DFT results

crystal  symmetry  functional  result
Ge7C  P3m1  LDA  mean density of states in a window of roughly ±0.4 eV centred on EF 0.126 states/eV per atom
As3 Ga1 In2  #156  GGA-PBEsol  volume 26.4 Å3/atom